Simulation summary

(110) Sr4AuGa surface in P4/mmm, tetragonal, d_slab = 10.9 Å; DFT (PBEsol); work function: 2.69 eV
PdSe2 in Pa-3, Be substituting for Pd, 1 in 16; r2SCAN meta-GGA; density of states within about 0.4 eV of the Fermi level: 0.542 states/eV per atom
La2Co5B4 in Fmmm, orthorhombic, Pt substitutional on Co (site 1 of 3), 1 out of 15; HSE06 hybrid DFT; density of states within about 0.4 eV of the Fermi level: 0.275 states/eV per atom
Hf7PdN8 in P1, triclinic, intermediate defect pair; HSE12s (remark: doubtful: a label or description may not fit the structure that was computed); density of states within about 0.4 eV of the Fermi level: 0.183 states/eV per atom